| compound | symmetry | theory | average distance from the Al site to its 4 nearest neighbors [Å] |
|---|---|---|---|
| Al2ZnAg2S5 | Cm | r²SCAN | 2.269 |
| AlIn5P4Sb2 | Pm | r²SCAN | 2.558 |
| AlCuO2 | C2 | PBEsol | 1.775 |
| Al5P2As2Sb | C2 | r²SCAN | 2.467 |
| Al4Au4TeSe7 | Pm | PBEsol | 2.508 |